YSiTe3 [P-31m, No. 162], sheet, 1L by LDA+SOC -> harmonic mean of the directional hole effective masses 0.210 m_0